DFT results

- bare Cu(111) surface, ordered monolayer of the phosphonic acid C4H11O3P (R-PO(OH)2 → RPO3H* + ½ H2, R = butyl): BEEF-vdW on rev-vdW-DF2 geometries (remark: not checked against measurements; a small difference, which magnifies errors) incremental reaction energy per added molecule (3.64 → 4.55 nm⁻², negative if exothermic) -1.6 eV, incremental reaction energy per added molecule (4.55 → 5.21 nm⁻², negative if exothermic) 0.6 eV